1. pristine MgO(100), Cl atom (bonded to Ti, and to Mg of the surface; one of 4 alike) of intact adsorbed TiCl4, θ = 0.71 nm⁻²: r2SCAN ΔSCF on r2SCAN+rVV10 geometries (remark: not checked against measurements; a bond of the surface opens) chemical shift ΔEb of the chlorine 2p3/2 binding energy relative to chlorine bonded to titanium in TiCl₄ vapour -2.70 eV, ΔBE_initial(Cl 2p3/2) vs. Cl bonded to Ti in TiCl₄(g) -1.80 eV, Cl 2p3/2 final-state shift (screening part only) vs. Ti-bonded Cl in TiCl₄(g) -0.90 eV
2. anion dissociation (CrO₃⁻ → CrO₂ + O⁻, gas phase): ωB97M-V//ωB97X-D3(BJ) (remark: not checked against measurements; unsure, as CCSD(T) disagrees; the double hybrid and the other functionals disagree) ΔE_diss(0 K) 6.43 eV
3. P–Te pair (neutral atoms, isolated), classical trajectories on the repulsive branch of the lowest potential curve found, Te impinging on stationary P, laboratory impact energy: scalar-relativistic r2SCAN (remark: not checked against measurements) Sn at 512 eV 699 eV Å², Sn at 1536 eV 1230 eV Å², Sn at 5120 eV 2100 eV Å², Sn at 15359 eV 3000 eV Å²
4. AlEt3 adsorbed on Si(110), with one H on each top Si atom, molecular adsorbate, areal density 0.80 nm⁻²: r2SCAN+rVV10 (remark: not checked against measurements; counts from the monomer, though the vapour can be largely dimers) adsorption energy (negative if bound) -0.60 eV
5. zinc blende Si₀.₅Ge₀.₅ (#216), nearest-neighbor Hᵢ–C_Si pair, an ordered alloy, charge 0, spin 1/2, about C3v symmetry, nucleus: Ge with 4 Si at 2.40 to 2.41 Å, 3.92 Å from the atom with the most spin, mean of 6 alike: hybrid DFT (HSE06) (remark: the isotropic part lacks core polarization) smallest-magnitude principal value of the ⁷³Ge hyperfine tensor -3.04 MHz, germanium-73 hyperfine tensor eigenvalue with the middle absolute value -3.12 MHz, ⁷³Ge principal hyperfine coupling constant (largest in magnitude) -3.58 MHz
6. C16 copper dialuminide, Y_Al center: DFT-PBEsol (remark: not checked against measurements) relaxation volume ΔV_rel 13.0 Å3, strain derivative of the formation energy under tensile biaxial strain in the (001) plane -4 meV/%, strain coefficient of the formation energy for uniaxial stress along [100], tension positive -1 meV/%
7. c-indium(III) oxide, nearest-neighbor N_O–Ge_In pair, charge +3, spin 1/2, on the In site with 6 O at a mean 2.19 Å, about C1 symmetry, nucleus: In with 6 O at 2.11 to 2.33 Å, 3.19 Å from the atom with the most spin: hybrid DFT (HSE06) (remark: the isotropic part lacks core polarization) ¹¹⁵In hyperfine A-tensor eigenvalue with the smallest absolute value 28.9 MHz, A(¹¹⁵In) principal value (second largest in magnitude) 29.3 MHz, largest-magnitude principal value of the ¹¹⁵In hyperfine tensor 46.2 MHz
8. Ir(CH3C(O)CC(CH3)O)(acac)2 adsorbed on Ir(111) precovered with 23.6 B per nm², 1.61 nm² cell, acac: acetylacetonate: rev-vdW-DF2 (remark: the surface itself rearranges; the layer rearranges into a higher form than its reference, and a lower one may exist; the search may have missed a lower arrangement of the layer) nearest surface B distance from adsorbate Ir 2.03 Å, nearest surface B distance from adsorbate O 1.43 Å, nearest surface B distance from adsorbate C 1.59 Å, longest C–C bond in the adsorbed species 1.53 Å, longest C-O bond length in the adsorbate 1.51 Å, longest Ir-O bond length in the adsorbate 2.29 Å
9. cyclo[CCH(O)CHCHCHCH]* → cyclo[CCCH(O)CHCHCH]* + H* on Ru(101̄1): harmonic transition-state theory on optB88-vdW//rev-vdW-DF2 (remark: the same calculation in rev-vdW-DF2 missed its lab check on barriers) decadic logarithm of the forward rate coefficient in s⁻¹ at 200 °C 8.4, decadic logarithm of the forward rate coefficient in s⁻¹ at 300 °C 9.3, decadic logarithm of the forward rate coefficient in s⁻¹ at 400 °C 9.9, log10 of the reverse rate coefficient in s⁻¹ per surface site at 300 °C, for unit coverages of the reacting species 8.4
10. single Ru adatom on Mo(110) with Si in a quarter of its top layer: transition-state theory on RPBE with r2SCAN+rVV10's prefactor (remark: not checked against measurements; the added element's arrangement is assumed; the prefactor is assumed, and may be tenfold off) atomic exchange rate per path, adatom with surface atom, at 25 °C 0.17 s⁻¹, atomic exchange rate per path, adatom with surface atom, at 100 °C 79 s⁻¹, atomic exchange rate per path, adatom with surface atom, at 250 °C 86000 s⁻¹, atomic exchange rate per path, adatom with surface atom, at 400 °C 4.2e+06 s⁻¹
11. Hf₆PtAl₂ (#189), at the r2SCAN equilibrium geometry: DFT (r2SCAN) resistivity–mean free path product for transport along a, constant-λ approximation 46.4 ×10⁻¹⁶ Ω m², (ρ₀λ)_c, constant mean free path 6.13 ×10⁻¹⁶ Ω m², resistivity-mean free path product ρλ in the constant-λ approximation (from the orientationally averaged conductivity) 14.5 ×10⁻¹⁶ Ω m²
12. In-Zn-O in the amorphous phase (In:Zn at. ratio 1:1), Zn atom (bonded to 4 O; 2.46 Å from the defect) at interstitial H (charge +1; as a hydroxyl; nearest metals Zn at 2.5 Å, In at 2.6 Å, In at 2.6 Å, Zn at 2.6 Å and Zn at 2.9 Å): HSE06 on r2SCAN geometries (remark: such values missed their lab check; a learned potential made the glass; includes a lasting rearrangement of the glass) ⁶⁷Zn NQCC (C_Q) -22.6 MHz
13. an isolated pair of neutral Be and Si atoms, lowest electronic state found, head-on collision, by centre-of-mass energy: scalar-relativistic CCSD(T) (remark: not checked against measurements) r_min(E = 1 eV) 1.620 Å, r_min(E = 3 eV) 1.492 Å, r_min(E = 10 eV) 1.238 Å, r_min(E = 30 eV) 0.914 Å, r_min(E = 100 eV) 0.622 Å, r_min(E = 300 eV) 0.4238 Å
14. gaseous Ir(SiH3), name: (silyl)iridium: CCSD(T)//ωB97X-D3(BJ) (remark: not checked against measurements) vertical ionisation energy (VIE) 8.66 eV, adiabatic ionisation energy to the rearranged cation 7.07 eV, E(neutral) − E(anion) with both at the neutral equilibrium geometry 1.91 eV, adiabatic electron affinity (EA_a) 2.06 eV, anion vertical electron detachment energy (VEDE) 2.15 eV
15. adsorbed-state dissociation Ni(CH₃CH(CH₃)NC(CH₃)NC(CH₃)CH₃)* → Ni* + CH₃CH(CH₃)NC(CH₃)NC(CH₃)CH₃* on NiAl(110) terminated by both Al and Ni: rev-vdW-DF2 (remark: this method missed its lab check) intrinsic activation energy of the surface step, from the adsorbed reactant 0.68 eV
16. a-Al₂O₃ with a surface OH coverage of 7.2 per nm², reaction Ru(tmm)(CO)3 → Ru(tmm)(CO)2* + CO (Ru(tmm)(CO)3 = tricarbonyl(trimethylenemethane)ruthenium) at a full inhibitor layer of acetic acid (bound by AcOH + OH* → C2H3O2* + H2O; 5.4 per nm²), less one molecule per cell,, 1.11 nm² supercell, gas pressure 10 Pa: transition-state theory on r2SCAN+rVV10 (remark: not checked against measurements; from a constrained structure, not a true saddle; one patch of a glass that a learned potential made; the reference layer relaxed to a lower form; the slab has a lower form; with estimated vibrations) log10 of the frequency factor for reaction of the adsorbed molecule in s⁻¹ at 250 °C 13.4, log10 of the first-order rate constant for reaction of the adsorbed species, in s⁻¹, at 250 °C -18.2